Calculated properties

We ran LDA on Al₂PtFe in P4/mmm and found that its density of states within about 0.2 eV of the Fermi level is 0.237 states/eV per atom, its mean Fermi velocity is 5.279 10⁵ m/s, its shear modulus (Hill average) is 97.91 GPa, its Young's modulus (Hill average) is 254.8 GPa, its elastic constant C11 is 286.9 GPa and its elastic constant C12 is 187.8 GPa.

When TiRh5Ni2 in I4/mmm is calculated with r2SCAN, the density of states within about 0.2 eV of the Fermi level is 1.243 states/eV per atom.